{"formula": "shorted Hf0.5Zr0.5O2-based FeCAP (Pca21 phase, (111) orientation) with Pt(111) electrodes", "case": "6 cation planes thick, ordered alloy, fcc Pt strained to fit the film, abrupt single-domain model, polarization counted from cubic fluorite, with W in place of all the outermost cations and 1 O added for each outermost cation at its top interface, polarized toward the top interface, at the interface that the polarization points away from", "xc": "r2SCAN+rVV10", "remark": "not checked against measurements; an electrode reconstructed; the film became distorted at an interface", "areal density of contacts from the film's Zr to the electrode's Pt [per nm²]": 8.8, "shortest length of contacts from the film's Zr to the electrode's Pt [Å]": 3.07, "mean length of contacts from the film's Zr to the electrode's Pt [Å]": 3.32}